Compound & Symmetry & Functional & Remark & Result \\
\hline
monoclinic Fe$_4$Mn$_2$BaO$_{11}$ & Cc & r2SCAN+U & - & EFG V$_{zz}$ (Ba) -6.82 ×10²¹ V/m²; electric field gradient asymmetry η at the barium nucleus 0.05; absolute value of eQV_zz/h at the barium nucleus 38.9 MHz; highest ν$_{NQR}$(Ba) 19.5 MHz \\
monoclinic Zn$_3$Mg$_9$Ca & C2/m & r2SCAN & - & real part of the dielectric function at 633 nm -25; ε$_2$ at 633 nm 18 \\
Yb-211 (CuYb$_2$BaO$_5$) & - & r2SCAN+U & - & distance between the nearest copper and oxygen atoms 1.97 Å; distance between the nearest ytterbium and oxygen atoms 2.24 Å; distance between the nearest barium and oxygen atoms 2.61 Å \\
tetragonal BiInCa$_4$ & P4/mmm & r2SCAN & - & ε″ (interband, 3 eV) 9.9; ε″ (interband, 5 eV) 4.6 \\
orthorhombic AlGa$_2$Mg & Pnma & r2SCAN & - & formation enthalpy -0.1 eV/atom \\
PdPt2Bi2 & R-3m & r2SCAN & - & ε″ (interband, 0.5 eV) 49; ε″ (interband, 0.75 eV) 56; ε″ (interband, 1 eV) 38; ε″ (interband, 1.25 eV) 31; ε″ (interband, 1.5 eV) 23; ε″ (interband, 2 eV) 17 \\
monoclinic Ag$_8$Mg$_3$ & C2/m & r2SCAN & - & orbital-resolved DOS at E$_F$ for Ag 4d (eV⁻¹ per Ag atom) 0.033 \\
rhombohedral ZnNiCaBa & R3m & r2SCAN+rVV10 & metallic, and in good metals electrons carry most of the heat & ratio of bulk modulus to shear modulus 2.86; speed of longitudinal sound waves 3.00 km s⁻¹; transverse sound velocity 1.47 km s⁻¹; Debye sound velocity v$_D$ 1.65 km s⁻¹; Debye temperature 157 K; minimum phonon thermal conductivity 0.34 W/mK \\